Within harmonic transition-state theory on optB88-vdW//rev-vdW-DF2, SiHBr2* dissociation to SiHBr* and Br* on C54-phase TiSi2(131) with mixed Si/Ti termination (indexed with a < b < c) (remark: the same calculation in rev-vdW-DF2 missed its lab check on barriers) is found to have a log10 of the rate constant of the forward reaction in s⁻¹ at 200 °C of 12.5, a log10 of the rate constant of the forward reaction in s⁻¹ at 300 °C of 12.5, a log10 of the rate constant of the forward reaction in s⁻¹ at 400 °C of 12.5 and a common logarithm of the rate constant of the back reaction in s⁻¹ per site, at 300 °C and unit coverages of 5.7.